Calculations on CH3C(N)CH2O(ads) on Cu(111) with rev-vdW-DF2 yield a d_min(N–Cu), adsorbate N to surface Cu of 1.94 angstrom, a d_min(O–Cu), adsorbate O to surface Cu of 1.98 angstrom, a longest intra-adsorbate C-C bond length of 1.53 angstrom, an internal C-N bond length of the adsorbate of 1.29 angstrom and an internal C-O bond length of the adsorbate of 1.40 angstrom.